CdZnSeTe (space group R3m), (11-20) surface, 4.4 Å film / PBE+D3 / ionization energy: 5.5 eV